{"formula": "BiTeF", "sg": "P3m1", "xc": "r2SCAN+rVV10", "calculated band-gap energy [eV]": 1.32}
{"formula": "KAg₅Te₃", "sg": "P4₂/mnm", "xc": "r2SCAN+rVV10", "crystallographic density Dx [g/cc]": 6.95, "decomposition energy (negative if stable) [meV atom⁻¹]": 11, "energy of cohesion [eV/atom]": 3.01}
{"formula": "CuBe4O5", "sg": "P-4m2", "xc": "r2SCAN+U", "calculated band-gap energy [eV]": 1.36}
{"formula": "Pb₂InGaTe₅", "sg": "P2₁/c", "xc": "r2SCAN+rVV10", "mean atomic volume [A^3/atom]": 35.8}
{"formula": "BaSb₂Te₄", "sg": "P2₁/c", "xc": "HSEsol", "remark": "the crystal is unstable", "energy liberated on incorporation of O₂ [eV per molecule]": 5.07}
{"formula": "SbO₂", "sg": "P6̄m2", "case": "(101̄1)-oriented surface", "xc": "r²SCAN", "remark": "perhaps lowered by a distortion", "γ_surf [J m⁻²]": 0.39}
{"formula": "Ga₂TiO₄Se", "sg": "I222", "xc": "r2SCAN+U+rVV10", "mean atomic volume [A^3/atom]": 13.3}
{"formula": "InTi₄N₅", "sg": "R3̄m", "xc": "r²SCAN", "crystallographic density Dx [g/cc]": 6.18, "decomposition energy (negative if stable) [meV atom⁻¹]": 151, "energy of cohesion [eV/atom]": 5.96, "DOS at the Fermi level [per eV per atom]": 0.36}
{"formula": "Li4Ga3AlGe4", "sg": "I-42m", "xc": "r²SCAN", "calculated band-gap energy [eV]": 0.32}
{"formula": "Bi₂SiS₅", "sg": "P1̄", "xc": "HSE06+D3", "ΔHf [eV/atom]": -0.52}
{"formula": "Ca₅La₂Mn₈O₂₄", "sg": "Pm", "xc": "r2SCAN+U", "largest atomic magnetic moment [μ_B]": 2.50, "saturation magnetic polarisation Js [T]": 0.00, "ferromagnetic stabilization energy relative to the lowest competing magnetic order [meV per magnetic atom]": -27.7}
{"formula": "La₂MnCd₂P₄", "sg": "P2₁/m", "xc": "r²SCAN", "magnetization M [μB/atom]": 0.00}